[mBEEF] Ca4Sr2TeSe5 (C2/m) (remark: doubtful: it includes the strain energy of another functional's geometry): mixing energy relative to SrCa2Te3 and SrCa2Se3 in the P-3m1 structure = 11.74 meV atom⁻¹